crystal  symmetry  method  result
orthorhombic TcP  No. 62  r2SCAN  mass density 7.91 g/cm³; decomposition energy (negative if stable) -49 meV/atom; cohesive energy per atom 5.46 eV per atom; total DOS at the Fermi energy 0.69 per eV per atom
trigonal Sc₂Zr₂Tl₂C₃(0001) slab  No. 164  r2SCAN  specific surface energy 0.9 J/m²